Calculated properties

KNbO3 (potassium niobate) (#6), V(Nb)^{×} defect, calculated in a cell of 30 atoms by RPBE => total spin magnetic moment of the cell 0.999 Bohr magnetons, maximum spin magnetic moment on a single atom 0.781 Bohr magnetons